crystal  symmetry  system  theory  remark  result
indium phosphide InP  No. 216  in tension along [110], other stresses relaxed  r2SCAN  -  dilatation at 26.2% applied strain in tension 2.2 %; dilatation at 27.5% applied strain in tension 0.6 %
aqueous [Au(SO4)(H2O)]⁻  -  linear, singlet, ligand bound by 1 sulfuryl O; ligand, in any protonation state: sulfate  B3LYP-D4/C-PCM with no outer waters  -  bond length from Au to the ligand's sulfuryl O 2.022 Å; Au–O_w bond distance 2.086 Å
C2H6(ads) → 2 CH3(ads) on Al3Ti(110) with Al termination  -  -  RPBE//rev-vdW-DF2  not checked against measurements  ΔE_rxn (species adsorbed separately) 0.62 eV
diamond-cubic Ge  Fd-3m  B on Ge's site next to interstitial H, at the measured lattice, charge 0, atom: Ge with 1 H at 1.74 Å, 3 Ge at 2.44 Å and 1 B at 3.04 Å, 1.7 Å from the defect  r2SCAN ΔSCF  such values missed their lab check; one k-point can split like atoms by about 0.3 eV; less sure, as charge may have moved towards the hole  Ge 2p core-level shift relative to the perfect crystal 0.52 eV; final-state term of the Ge 2p CLS (referenced to the defect-free bulk) -0.10 eV
amorphous InGaZnO4 (cooled at 3 K/ps)  -  O atom (bonded to 2 In, 1 Ga and 1 Zn at 1.96 to 2.35 Å), defect-free, quenched sample 3  r2SCAN  such values missed their lab check; a learned potential made the glass  nuclear quadrupole coupling constant C_Q of ¹⁷O 2.85 MHz; electric field gradient asymmetry parameter 0.84
clean Ru(0001) surface  -  bis(ethylcyclopentadienyl)ruthenium adsorbed on a full inhibitor layer of chlorotrimethylsilane (bound by SiMe3Cl → SiC3H8Cl* + ½ H2; 1.9 per nm²), 1.57 nm² cell  r2SCAN+rVV10  -  shortest C–Ru distance between the molecule and the surface (C in the molecule, Ru in the surface) 2.43 Å; elevation of the precursor's Ru above the highest non-hydrogen atom of the undisturbed layer -0.2 Å; net Bader charge on the adsorbed molecule 0.01 e
polar orthorhombic (Pca21) Hf0.5Zr0.5O2 with Y on 6.25% of the cation sites and compensating vacancies on 1.56% of the O sites  -  stress-free, one quasi-random Hf15Zr15Y2O63 cell, uniform polarization reversal with the polar and spacer layers swapping roles  PBEsol  not checked against measurements  barrier height for polarization switching 46.1 meV per formula unit; energy difference between the reversed and initial states at fixed dopant positions 16.9 meV per formula unit; spontaneous polarisation along c, taken as half the switched charge 49.0 μC/cm2
non-crystalline In–Ga–Zn oxide with [In]:[Ga]:[Zn] = 2:1:1  -  In atom (bonded to 6 O at 2.11 to 2.39 Å), defect-free, quenched sample 4  r2SCAN with semicore states  such values missed their lab check, which had only other elements; a learned potential made the glass; the sign means little, as η is near 1  ¹¹⁵In NQCC (C_Q) -178 MHz
gaseous ZnCl  -  name: zinc monochloride  binary-encounter-Bethe (BEB) theory on Hartree-Fock orbitals with an ωB97M-V threshold  not checked against measurements  electron-impact ionisation rate coefficient for Maxwellian electrons at kT = 2 eV 2.6e-16 m³/s; electron-impact ionisation rate coefficient for Maxwellian electrons at kT = 3 eV 1.9e-15 m³/s; electron-impact ionisation rate coefficient for Maxwellian electrons at kT = 5 eV 1.1e-14 m³/s; electron-impact ionisation rate coefficient for Maxwellian electrons at kT = 10 eV 5.1e-14 m³/s
Si(111) with one H bonded to every outermost Si atom  -  etch step (*Si)SiF3 + H2O(g) → *SiH + SiF3(OH)(g) (H2O breaking the last Si-Si back bond), 1.15 nm² cell  RPBE//r2SCAN+rVV10  r2SCAN+rVV10 missed its lab check on barriers  intrinsic activation energy (relative to the adsorbed reactant) 1.64 eV; apparent activation barrier relative to the separated reactants 1.68 eV; backward barrier from the adsorbed product state 2.49 eV; max_(i<j) (E_j − E_i) along the reaction path, including desorption 1.68 eV
the gas-phase reaction PbEt4 → PbEt3 + Et  -  -  PBE0-D3(BJ)  -  Pb-C bond distance to the departing ligand in the reactant complex 2.246 Å; overall Wiberg-Mayer bond order between the leaving ligand and the rest of the complex 0.84; relaxed bond stiffness (inverse compliance) of the bond being cleaved 169 N/m; atoms-in-molecules (AIM) charge on the leaving ligand in the reactant -0.29 e; non-ZPE-corrected dissociation energy to fragments in their unrelaxed geometries 260 kJ mol⁻¹
sphalerite-type ZnO with Mg occupying 4.17% of the cation sublattice  -  stress-free, one quasi-random Zn46Mg2O48 cell  r2SCAN+rVV10  not checked against measurements  total energy relative to the wurtzite structure 18.4 meV per formula unit
BN  No. 216  coherent twin interface on the (111) plane, a rotation twin, under 3% tensile strain along the plane's normal, counting the work against that constant stress, repeated every 34 Å  r2SCAN  not checked against measurements; a shift away from the gap comes only from the repetition  calculated narrowing of the energy gap E_g -0.051 eV; valence band maximum relative to that of the perfect crystal 0.013 eV; conduction-band-edge shift with respect to the defect-free crystal, ΔE_CBM 0.063 eV
zircon-type HfSiO4  -  vacancy on the Si sublattice (V_Si), net spin 1 μB at charge -3 and 0 μB at charge -4, in a metastable form at charge -4  HISS  one charge is never the lowest (negative U); such values missed their lab check  lattice relaxation energy in charge state -3, starting from the relaxed structure of charge state -4 1.78 eV; HR factor, q = -3, starting at the q = -4 geometry 63; effective harmonic phonon energy of the q = -3 potential energy curve in the -3/-4 configuration coordinate diagram 25 meV; lattice relaxation energy in charge state -4, starting from the relaxed structure of charge state -3 1.80 eV; HR factor, q = -4, starting at the q = -3 geometry 64; effective harmonic phonon energy of the q = -4 potential energy curve in the -3/-4 configuration coordinate diagram 25 meV
one tin atom incorporated in delta-phase Ni2Si at the silicon lattice site 3.5 Å below the (100) surface terminated by nickel  -  axes b < a < c  BEEF-vdW on rescaled rev-vdW-DF2 geometries  the same calculation in rev-vdW-DF2 missed its lab check on pure metals; the clean slab may be magnetic  Sn-for-Si substitution energy vs. α-Sn(s) and Si(s) 1.73 eV
MoOI(ads) → MoI(ads) + O(ads) on the Mo(321) surface  -  -  r2SCAN+rVV10//rev-vdW-DF2  the same calculation in rev-vdW-DF2 missed its lab check  E_TS − E_IS, with the adsorbed reactant as initial state 0.70 eV